Calculated properties

r2SCAN meta-GGA predicts that the (110) surface plane of monoclinic NaY7Ag2Si6As4 (Cm) has a γ_surf of 1.0 J/m². r2SCANh predicts that triclinic Zn3Be8GaTe12 (P1) has a calculated Eg^SOC of 1.12 eV and a signed distance to the hull of all other phases (positive above) of 62 meV per atom. r2SCAN meta-GGA gives CoGeAs2 (Cmce) a volume of 16 Å³/atom. r2SCAN meta-GGA gives Pd8Ge (I4/mmm) a formation energy of -0.2 eV per atom. r2SCAN+rVV10 predicts that rhombohedral C4H2B3N3 (R3m) has a calculated band gap Eg of 2.7 eV. r2SCAN meta-GGA predicts that the (001) surface of Pd4Pt4BiS (I4/mmm) has a work function Φ of 5.0 eV. r2SCAN+rVV10 predicts that rhombohedral K2Bi(BO3)(CO3) (R-3m) has a magnetic moment of 0.0 Bohr magnetons per atom. r2SCAN meta-GGA gives the (001) surface plane of monoclinic Ca2AlTaO6 (P2_1/c) a γ_surf of 1.5 J/m². HSEsol predicts that monoclinic BaBiCl5 (C2/c) has a formation energy of -1.7 eV per atom. HSE06 hybrid DFT gives orthorhombic RbSrGa(PO4)2 (C222) a calculated smallest direct gap of 5.95 eV. r2SCAN meta-GGA gives a neutral missing O atom in triclinic Sc7HfW11SbO48 (P1) (O-rich) a ΔEf of 1.9 eV. r2SCAN meta-GGA gives the (103) surface plane of tetragonal NiRh2Pt2 (I4/mmm) a γ_surf of 2.1 J/m².